Calculated properties

Calculations on a 2D sheet of monoclinic MoTaO4 (Pm, #6) (number of layers: 2) with rSCAN yield a work function φ of 7.56 eV.

With LDA, we obtain for the point defect Sb(Ge) in a sheet of Al2GeI2 (1 in every 7 substituted) a work function φ of 4.77 eV.

Calculations on the point defect Sn(Sb) in a sheet of InSbSe2Te (Sn doping level: 14.3%) with PBE+D3 (remark: doubtful) yield a work function φ of 4.88 eV.

With r2SCAN, we obtain for a (100) slab of Ga4Na (~8 Å thick, outermost Ga replaced by In) a work function φ of 3.90 eV.

Calculations on a (11-20) slab of Ga2Y (~8 Å thick, outermost Ga replaced by Si) with PBE yield a work function φ of 4.11 eV.

Calculations on a (010) slab of monoclinic Ni4CaSrAs4 (C2/m, #12) (8.2 Å thin film) with PBEsol yield a work function φ of 4.02 eV.

Calculations on a (110) slab of tetragonal Al2RuNbTi (I4mm, #107) (4.3 Å thin film) with PBEsol yield a work function φ of 4.28 eV.

Calculations on a (100) slab of tetragonal NbHfO4 (I-4m2, #119) (6.0 Å thin film) with PBEsol yield a work function φ of 2.98 eV.

Calculations on the point defect Te(Cl) in a sheet of lead chloride (PbCl2) (Te doping level: 12.5%) with PBEsol (remark: doubtful) yield a work function φ of 6.37 eV.

Calculations on a (100) slab of orthorhombic NiPdGe2 (Pmn21, #31) (7.0 Å thin film) with r2SCAN yield a work function φ of 4.58 eV.

With PBE, we obtain for a (001) slab of orthorhombic Pd3Ti2 (Cmcm, #63) (6.9 Å thin film) a work function φ of 4.29 eV.

Calculations on a (100) slab of monoclinic WGeSi (C2/m, #12) (8.0 Å thin film) with PBEsol yield a work function φ of 4.54 eV.

With PBEsol, we obtain for the (110) surface of Ta5As4 (I4/m) (13.8 Å film) a work function φ of 4.06 eV.

Calculations on a neutral Zr vacancy (site 2 of 2) in a sheet of Zr3S4Se2 (27-atom cell) with MS2 yield a work function φ of 6.59 eV.

With vdW-DF2, we obtain for the (101) surface of Ni2B (I4/mcm) (6.4 Å film) a work function φ of 4.81 eV.

Calculations on the (110) surface of CoAgCu (I4mm) (3.7 Å film) with LDA yield a work function φ of 5.07 eV.

Calculations on a 2D sheet of trigonal thallium gallium disulfide (TlGaS2) (P3m1, #156) (number of layers: 4) with r2SCAN+D4 (remark: doubtful) yield a work function φ of 6.87 eV.

Calculations on a (001) slab of CrB-type strontium monosilicide (10.1 Å thin film) with PBE yield a work function φ of 2.89 eV.

Calculations on a (110) slab of cubic RuMoV2 (Fm-3m, #225) (4.2 Å thin film) with PBEsol yield a work function φ of 4.59 eV.

With PBE, we obtain for a (111) slab of Cu2Ni (~13 Å thick, outermost Cu replaced by V) a work function φ of 4.08 eV.

With optB86b-vdW, we obtain for the (010) surface of WMo (Cmmm) (8.9 Å film) a work function φ of 4.95 eV.

With PBE, we obtain for a (11-20) slab of rhombohedral Ti2NP (R-3m, #166) (7.9 Å thin film) a work function φ of 4.04 eV.

With r2SCAN, we obtain for a (110) slab of FeTi (~8 Å thick, outermost Fe replaced by Os) a work function φ of 4.91 eV.

With PBEsol, we obtain for a (110) slab of tetragonal manganese aluminum (MnAl) (P4/mmm, #123) (3.9 Å thin film) a work function φ of 4.58 eV.